(001)-oriented SrRuO₃/P4mm-PbTiO₃/SrRuO₃ heterostructure with RuO₂-terminated electrodes under short-circuit boundary conditions, 21-cation-layer film, PbO termination, SrRuO₃ (cubic perovskite) strained to the film lattice, abrupt monodomain model by r2SCAN+rVV10 (remark: the same calculation in HSE06 missed its lab check; carriers spilled into the film in r2SCAN+rVV10, so barriers and fields reflect a pinned band edge, not the interface) -> electron Schottky barrier height with polarization pointing away from the interface 1.38 eV, electron injection barrier at the electrode to which the polarization points -0.03 eV, Schottky barrier for holes Φ_Bp (P away from the contact) 0.62 eV, p-type Schottky barrier with polarisation pointing towards the interface 2.03 eV
a shorted capacitor of polar (Pca21) Hf0.5Zr0.5O2 (001) between Ti-ended TiN(111) electrodes, 8 cation planes thick, ordered alloy, rock-salt TiN strained to fit the film, abrupt single-domain model, polarization counted from cubic fluorite, with 1/6 O removed for each outermost cation at its top interface, polarized away from the top interface by r2SCAN+rVV10 (remark: the same calculation in HSE06 missed its lab check; the film became distorted at an interface) -> electron Schottky barrier height with polarization pointing away from the interface 0.82 eV, electron injection barrier at the electrode to which the polarization points 0.50 eV, Schottky barrier for holes Φ_Bp (P away from the contact) 3.76 eV, p-type Schottky barrier with polarisation pointing towards the interface 4.07 eV
Au(111)/wz-ZnO(0001)/Au(111) heterostructure under short-circuit conditions, monodomain ferroelectric 8 cation layers thick, fcc Au constrained to its in-plane lattice, abrupt interfaces by HSE06 band edges on the r2SCAN+rVV10 line-up (remark: this method missed its lab check; an electrode reconstructed; carriers spilled into the film in r2SCAN+rVV10, so barriers and fields reflect a pinned band edge, not the interface) -> electron Schottky barrier height with polarization pointing away from the interface 1.00 eV, electron injection barrier at the electrode to which the polarization points 0.42 eV, Schottky barrier for holes Φ_Bp (P away from the contact) 1.56 eV, p-type Schottky barrier with polarisation pointing towards the interface 2.14 eV
a shorted capacitor of polar (Pca21) HfO2 (111) between V-ended VN(111) electrodes, 6 cation planes thick, rock-salt VN strained to fit the film, abrupt single-domain model, polarization counted from cubic fluorite by PBEsol with a finer k-mesh on r2SCAN+rVV10 geometries (remark: the same calculation in HSE06 missed its lab check; the electrode is strained by up to 7.3%; an electrode reconstructed) -> electron Schottky barrier height with polarization pointing away from the interface 1.17 eV, electron injection barrier at the electrode to which the polarization points 1.32 eV, Schottky barrier for holes Φ_Bp (P away from the contact) 3.20 eV, p-type Schottky barrier with polarisation pointing towards the interface 3.06 eV
Al(001)/P4mm-PbTiO₃(001)/Al(001) junction in short circuit, 17 cation planes thick, ending in TiO2, fcc Al strained to fit the film, abrupt single-domain model by LDA on r2SCAN+rVV10 geometries (remark: the same calculation in HSE06 missed its lab check; sensitive to the k-mesh; carriers spilled into the film in r2SCAN+rVV10, so barriers and fields reflect a pinned band edge, not the interface) -> electron Schottky barrier height with polarization pointing away from the interface -0.09 eV, electron injection barrier at the electrode to which the polarization points -0.28 eV, Schottky barrier for holes Φ_Bp (P away from the contact) 1.67 eV, p-type Schottky barrier with polarisation pointing towards the interface 1.85 eV
short-circuited CoAl/KNbO₃/CoAl (001) heterostructure with Co-terminated CoAl and with KNbO₃ in the tetragonal P4mm phase, ferroelectric thickness 17 cation layers, NbO₂ terminal planes, CsCl-structure CoAl contacts strained to match the film, ideally abrupt interfaces, one domain by HSE06 band edges on the r2SCAN+rVV10 line-up (remark: this method missed its lab check; sensitive to the k-mesh; carriers spilled into the film in r2SCAN+rVV10, so barriers and fields reflect a pinned band edge, not the interface) -> electron Schottky barrier height with polarization pointing away from the interface 0.71 eV, electron injection barrier at the electrode to which the polarization points -0.12 eV, Schottky barrier for holes Φ_Bp (P away from the contact) 2.20 eV, p-type Schottky barrier with polarisation pointing towards the interface 3.02 eV
wurtzite-structured GaN(0001) thin film with zirconium (0001) top and bottom electrodes shorted together, 8 cation planes thick, hcp Zr strained to fit the film, single domain by RPBE on r2SCAN+rVV10 geometries (remark: the same calculation in HSE06 missed its lab check; an electrode reconstructed; an interface reacted; in GaN, electron barriers came out too high and hole barriers too low) -> electron Schottky barrier height with polarization pointing away from the interface 0.36 eV, electron injection barrier at the electrode to which the polarization points 1.57 eV, Schottky barrier for holes Φ_Bp (P away from the contact) 1.62 eV, p-type Schottky barrier with polarisation pointing towards the interface 0.42 eV
shorted thin-film capacitor of wurtzite-structured Al₀.₆₇Sc₀.₃₃N(0001) with Ti-terminated TiN(111) as top and bottom electrodes, 8 cation planes thick, ordered alloy with zigzag chains of the rarer cation, rock-salt TiN strained to fit the film, abrupt single-domain model, with 1/3 N removed for each outermost cation at its top interface, polarized toward the top interface by LDA on r2SCAN+rVV10 geometries (remark: the same calculation in HSE06 missed its lab check; the electrode is strained by up to 5.6%) -> electron Schottky barrier height with polarization pointing away from the interface 0.45 eV, electron injection barrier at the electrode to which the polarization points 0.35 eV, Schottky barrier for holes Φ_Bp (P away from the contact) 2.30 eV, p-type Schottky barrier with polarisation pointing towards the interface 2.40 eV
wurtzite-structured AlN(0001) thin film with ruthenium (0001) top and bottom electrodes shorted together, 10 cation planes thick, hcp Ru strained to fit the film, abrupt single-domain model by PBEsol with a finer k-mesh on r2SCAN+rVV10 geometries (remark: the same calculation in HSE06 missed its lab check; sensitive to the k-mesh) -> electron Schottky barrier height with polarization pointing away from the interface 2.55 eV, electron injection barrier at the electrode to which the polarization points 2.69 eV, Schottky barrier for holes Φ_Bp (P away from the contact) 1.67 eV, p-type Schottky barrier with polarisation pointing towards the interface 1.54 eV
shorted thin-film capacitor of wurtzite-structured GaN(0001) with Si-terminated CoSi₂(111) as top and bottom electrodes, t = 8 cation planes, CoSi₂ (C1, fluorite) strained to film, abrupt, single-domain by PBEsol on r2SCAN+rVV10 geometries (remark: the same calculation in HSE06 missed its lab check; an electrode reconstructed; a band edge is near the Fermi level in r2SCAN+rVV10, so carriers may spill into the film; in GaN, electron barriers came out too high and hole barriers too low) -> electron Schottky barrier height with polarization pointing away from the interface 0.03 eV, electron injection barrier at the electrode to which the polarization points 0.84 eV, Schottky barrier for holes Φ_Bp (P away from the contact) 1.86 eV, p-type Schottky barrier with polarisation pointing towards the interface 1.04 eV
ferroelectric Pca2_1 Hf₀.₅Zr₀.₅O₂(001) film sandwiched between Mo(110) electrodes under short-circuit conditions, thickness 6 cation planes, chemically ordered alloy, bcc-Mo strained in plane to the ferroelectric, atomically sharp interfaces, monodomain, polarization with respect to the cubic fluorite phase by LDA on r2SCAN+rVV10 geometries (remark: the same calculation in HSE06 missed its lab check; the film is so thin that its interfaces distort its middle) -> electron Schottky barrier height with polarization pointing away from the interface 1.26 eV, electron injection barrier at the electrode to which the polarization points 1.11 eV, Schottky barrier for holes Φ_Bp (P away from the contact) 2.75 eV, p-type Schottky barrier with polarisation pointing towards the interface 2.89 eV
Pt(001)/P4mm-PbTiO₃(001)/Pt(001) junction in short circuit, TiO₂-terminated film of 17 cation planes under -1% biaxial strain, fcc Pt electrodes coherently strained to the film, sharp interfaces, monodomain by HSE06 band edges on the r2SCAN+rVV10 line-up (remark: this method missed its lab check) -> electron Schottky barrier height with polarization pointing away from the interface 1.51 eV, electron injection barrier at the electrode to which the polarization points 1.47 eV, Schottky barrier for holes Φ_Bp (P away from the contact) 1.45 eV, p-type Schottky barrier with polarisation pointing towards the interface 1.50 eV
wurtzite-phase AlN (0001) layer between two grounded Mo-terminated MoN (0001) contacts, 8 cation planes in the film, lattice mismatch taken up by straining the NiAs-type MoN, sharp-interface monodomain model by RPBE on r2SCAN+rVV10 geometries (remark: the same calculation in HSE06 missed its lab check) -> electron Schottky barrier height with polarization pointing away from the interface 2.07 eV, electron injection barrier at the electrode to which the polarization points 2.72 eV, Schottky barrier for holes Φ_Bp (P away from the contact) 2.28 eV, p-type Schottky barrier with polarisation pointing towards the interface 1.63 eV
(001)-oriented SrRuO₃/P4mm-BaTiO₃/SrRuO₃ heterostructure with RuO₂-terminated electrodes under short-circuit boundary conditions, 21-cation-layer film, BaO termination, SrRuO₃ (cubic perovskite) strained to the film lattice, abrupt monodomain model by r2SCAN+rVV10 (remark: the same calculation in HSE06 missed its lab check; sensitive to spin; a band edge is near the Fermi level in r2SCAN+rVV10, so carriers may spill into the film) -> electron Schottky barrier height with polarization pointing away from the interface 1.11 eV, electron injection barrier at the electrode to which the polarization points 0.27 eV, Schottky barrier for holes Φ_Bp (P away from the contact) 1.09 eV, p-type Schottky barrier with polarisation pointing towards the interface 1.94 eV
short-circuited metal-insulator-metal stack of hexagonal wurtzite AlN(0001) with IrO₂-terminated SrIrO₃(001) on both sides, 8 cation planes thick, cubic perovskite SrIrO3 strained to fit the film, single domain by LDA on r2SCAN+rVV10 geometries (remark: the same calculation in HSE06 missed its lab check; an electrode reconstructed; an interface reacted) -> electron Schottky barrier height with polarization pointing away from the interface 2.96 eV, electron injection barrier at the electrode to which the polarization points 2.50 eV, Schottky barrier for holes Φ_Bp (P away from the contact) 1.34 eV, p-type Schottky barrier with polarisation pointing towards the interface 1.81 eV
ferroelectric Pca2_1 Hf₀.₅Zr₀.₅O₂(001) film sandwiched between W(110) electrodes under short-circuit conditions, 8 cation planes thick, ordered alloy, bcc W strained to fit the film, abrupt single-domain model, polarization counted from cubic fluorite, with Ti in place of all the outermost cations at its top interface, polarized toward the top interface by HSE06 band edges on the r2SCAN+rVV10 line-up (remark: this method missed its lab check) -> electron Schottky barrier height with polarization pointing away from the interface 2.11 eV, electron injection barrier at the electrode to which the polarization points 2.40 eV, Schottky barrier for holes Φ_Bp (P away from the contact) 3.68 eV, p-type Schottky barrier with polarisation pointing towards the interface 3.38 eV
a shorted capacitor of tetragonal (P42/nmc) ZrO2 (100) between Ti-ended TiN(111) electrodes, 8 cation planes thick, clamped to the polar phase's lattice, pseudocubic indices, fourfold axis in the plane along the polar phase's long axis, rock-salt TiN strained to fit the film, abrupt single-domain model by TASK on r2SCAN+rVV10 geometries (remark: the same calculation in HSE06 missed its lab check; a band edge is near the Fermi level in r2SCAN+rVV10, so carriers may spill into the film) -> electron barrier height averaged over both interfaces 0.38 eV, mean Schottky barrier for holes at the two interfaces 4.96 eV
Mo(110)/wz-Al₀.₆₇Sc₀.₃₃N(0001)/Mo(110) heterostructure under short-circuit conditions, 8 cation planes thick, ordered alloy with zigzag chains of the rarer cation, bcc Mo strained to fit the film, abrupt single-domain model, with 1 N added for each outermost cation at its top interface, polarized toward the top interface by r2SCAN+rVV10 (remark: the same calculation in HSE06 missed its lab check) -> electron Schottky barrier height with polarization pointing away from the interface 1.12 eV, electron injection barrier at the electrode to which the polarization points 2.06 eV, Schottky barrier for holes Φ_Bp (P away from the contact) 2.28 eV, p-type Schottky barrier with polarisation pointing towards the interface 1.35 eV
ferroelectric Pca2_1 HfO₂(001) film sandwiched between Ta(110) electrodes under short-circuit conditions, ferroelectric thickness 8 cation layers, mismatch strain applied to the bcc Ta metal, abrupt junctions, one domain, P referred to centrosymmetric cubic fluorite by LDA on r2SCAN+rVV10 geometries (remark: the same calculation in HSE06 missed its lab check) -> electron Schottky barrier height with polarization pointing away from the interface 1.11 eV, electron injection barrier at the electrode to which the polarization points 1.56 eV, Schottky barrier for holes Φ_Bp (P away from the contact) 3.22 eV, p-type Schottky barrier with polarisation pointing towards the interface 2.78 eV
Al(001)/P4mm-KNbO₃(001)/Al(001) junction in short circuit, 17 cation planes thick, ending in KO, fcc Al strained to fit the film, abrupt single-domain model by HSE06 band edges on the r2SCAN+rVV10 line-up (remark: this method missed its lab check; an electrode reconstructed; sensitive to the k-mesh; carriers spilled into the film in r2SCAN+rVV10, so barriers and fields reflect a pinned band edge, not the interface) -> electron Schottky barrier height with polarization pointing away from the interface 0.05 eV, electron injection barrier at the electrode to which the polarization points -0.20 eV, Schottky barrier for holes Φ_Bp (P away from the contact) 2.85 eV, p-type Schottky barrier with polarisation pointing towards the interface 3.10 eV
short-circuited metal-insulator-metal stack of hexagonal wurtzite AlN(0001) with SrO-terminated SrRuO₃(001) on both sides, ferroelectric thickness 8 cation layers, mismatch strain applied to the cubic perovskite SrRuO₃, abrupt junctions, one domain by RPBE on r2SCAN+rVV10 geometries (remark: the same calculation in HSE06 missed its lab check; an electrode reconstructed; carriers spilled into the film in r2SCAN+rVV10, so barriers and fields reflect a pinned band edge, not the interface) -> electron Schottky barrier height with polarization pointing away from the interface 4.49 eV, electron injection barrier at the electrode to which the polarization points -0.10 eV, Schottky barrier for holes Φ_Bp (P away from the contact) -0.35 eV, p-type Schottky barrier with polarisation pointing towards the interface 4.24 eV
shorted thin-film capacitor of wurtzite-structured Al₀.₆₇Sc₀.₃₃N(0001) with Hf-terminated HfN(111) as top and bottom electrodes, 8 cation layers thick, ordered alloy with minority cations in zigzag chains, rock-salt HfN strained to match the film, abrupt interfaces, single domain by PBEsol in Quantum ESPRESSO on r2SCAN+rVV10 geometries (remark: the same calculation in HSE06 missed its lab check; a band edge is near the Fermi level in r2SCAN+rVV10, so carriers may spill into the film) -> electron Schottky barrier height with polarization pointing away from the interface 0.51 eV, electron injection barrier at the electrode to which the polarization points 0.11 eV, Schottky barrier for holes Φ_Bp (P away from the contact) 2.20 eV, p-type Schottky barrier with polarisation pointing towards the interface 2.59 eV
Pt(111)/wz-AlN(0001)/Pt(111) heterostructure under short-circuit conditions, monodomain ferroelectric 8 cation layers thick, fcc Pt constrained to its in-plane lattice, abrupt interfaces by LDA on r2SCAN+rVV10 geometries (remark: the same calculation in HSE06 missed its lab check; an electrode reconstructed) -> electron Schottky barrier height with polarization pointing away from the interface 3.09 eV, electron injection barrier at the electrode to which the polarization points 3.03 eV, Schottky barrier for holes Φ_Bp (P away from the contact) 1.23 eV, p-type Schottky barrier with polarisation pointing towards the interface 1.29 eV
ferroelectric Pca2_1 Hf₀.₅Zr₀.₅O₂(111) film sandwiched between Ru(0001) electrodes under short-circuit conditions, 6 cation planes thick, ordered alloy, hcp Ru strained to fit the film, abrupt single-domain model, polarization counted from cubic fluorite, with W in place of all the outermost cations and 1 O added for each outermost cation at its top interface, polarized toward the top interface by TASK on r2SCAN+rVV10 geometries (remark: the same calculation in HSE06 missed its lab check; the film became distorted at an interface) -> electron Schottky barrier height with polarization pointing away from the interface 2.14 eV, electron injection barrier at the electrode to which the polarization points 1.73 eV, Schottky barrier for holes Φ_Bp (P away from the contact) 3.25 eV, p-type Schottky barrier with polarisation pointing towards the interface 3.66 eV
Al(111)/wz-Al₀.₆₇Sc₀.₃₃N(0001)/Al(111) heterostructure under short-circuit conditions, 8 cation planes thick, ordered alloy with zigzag chains of the rarer cation, fcc Al strained to fit the film, abrupt single-domain model, with 1/3 O added for each outermost cation at its top interface, polarized toward the top interface by PBEsol on r2SCAN+rVV10 geometries (remark: the same calculation in HSE06 missed its lab check; an electrode reconstructed) -> electron Schottky barrier height with polarization pointing away from the interface 0.67 eV, electron injection barrier at the electrode to which the polarization points 0.56 eV, Schottky barrier for holes Φ_Bp (P away from the contact) 2.14 eV, p-type Schottky barrier with polarisation pointing towards the interface 2.25 eV
a shorted capacitor of polar (Pca21) Hf0.5Zr0.5O2 (001) between Ta(001) electrodes, 8 cation planes thick, ordered alloy, bcc Ta strained to fit the film, abrupt single-domain model, polarization counted from cubic fluorite by LDA on r2SCAN+rVV10 geometries (remark: the same calculation in HSE06 missed its lab check) -> electron Schottky barrier height with polarization pointing away from the interface 1.10 eV, electron injection barrier at the electrode to which the polarization points 0.80 eV, Schottky barrier for holes Φ_Bp (P away from the contact) 2.88 eV, p-type Schottky barrier with polarisation pointing towards the interface 3.18 eV
wurtzite-phase AlN(0001) film with top and bottom TiN(110) electrodes shorted together, monodomain ferroelectric 8 cation layers thick, rocksalt-structured TiN strained to be commensurate with it, sharp interfaces by HSE06 band edges on the r2SCAN+rVV10 line-up (remark: this method missed its lab check; the electrode is strained by up to 6.0%) -> electron Schottky barrier height with polarization pointing away from the interface 3.64 eV, electron injection barrier at the electrode to which the polarization points 2.18 eV, Schottky barrier for holes Φ_Bp (P away from the contact) 1.99 eV, p-type Schottky barrier with polarisation pointing towards the interface 3.45 eV
a shorted capacitor of tetragonal (P4mm) PbZr0.5Ti0.5O3 (001) between SrO-ended SrIrO3(001) electrodes, 17 cation planes thick, ending in (Zr,Ti)O2, ordered alloy, cubic perovskite SrIrO3 strained to fit the film, abrupt single-domain model by spin-polarized r2SCAN+rVV10 on geometries relaxed without spin (remark: the same calculation in HSE06 missed its lab check; sensitive to spin; a band edge is near the Fermi level in r2SCAN+rVV10, so carriers may spill into the film) -> electron Schottky barrier height with polarization pointing away from the interface 2.23 eV, electron injection barrier at the electrode to which the polarization points 0.15 eV, Schottky barrier for holes Φ_Bp (P away from the contact) 0.61 eV, p-type Schottky barrier with polarisation pointing towards the interface 2.70 eV
wurtzite-phase AlN(0001) film with top and bottom IrAl(110) electrodes shorted together, 8 cation planes in the film, lattice mismatch taken up by straining the CsCl-type IrAl, sharp-interface monodomain model by TASK on r2SCAN+rVV10 geometries (remark: the same calculation in HSE06 missed its lab check; the electrode is strained by up to 5.8%; sensitive to the k-mesh) -> electron Schottky barrier height with polarization pointing away from the interface 3.92 eV, electron injection barrier at the electrode to which the polarization points 3.96 eV, Schottky barrier for holes Φ_Bp (P away from the contact) 2.10 eV, p-type Schottky barrier with polarisation pointing towards the interface 2.05 eV
W(110)/wz-AlN(0001)/W(110) heterostructure under short-circuit conditions, monodomain ferroelectric 6 cation layers thick, bcc W strained to be commensurate with it, sharp interfaces by RPBE on r2SCAN+rVV10 geometries (remark: the same calculation in HSE06 missed its lab check; the film is so thin that its interfaces distort its middle) -> electron Schottky barrier height with polarization pointing away from the interface 1.72 eV, electron injection barrier at the electrode to which the polarization points 2.58 eV, Schottky barrier for holes Φ_Bp (P away from the contact) 2.65 eV, p-type Schottky barrier with polarisation pointing towards the interface 1.79 eV
Al(111)/wz-AlN(0001)/Al(111) heterostructure under short-circuit conditions, monodomain ferroelectric 8 cation layers thick, fcc Al constrained to its in-plane lattice, abrupt interfaces by PBEsol with a finer k-mesh on r2SCAN+rVV10 geometries (remark: the same calculation in HSE06 missed its lab check; an electrode reconstructed) -> electron Schottky barrier height with polarization pointing away from the interface 1.83 eV, electron injection barrier at the electrode to which the polarization points 1.92 eV, Schottky barrier for holes Φ_Bp (P away from the contact) 2.39 eV, p-type Schottky barrier with polarisation pointing towards the interface 2.31 eV
ferroelectric orthorhombic (Pca2_1) Hf₀.₅Zr₀.₅O₂(001) sandwiched between short-circuited Si-terminated WSi₂(001) electrodes, 8 cation planes thick, ordered alloy, tetragonal WSi2 strained to fit the film, abrupt single-domain model, polarization counted from cubic fluorite by r2SCAN+rVV10 (remark: the same calculation in HSE06 missed its lab check) -> electron Schottky barrier height with polarization pointing away from the interface 1.53 eV, electron injection barrier at the electrode to which the polarization points 2.13 eV, Schottky barrier for holes Φ_Bp (P away from the contact) 3.10 eV, p-type Schottky barrier with polarisation pointing towards the interface 2.50 eV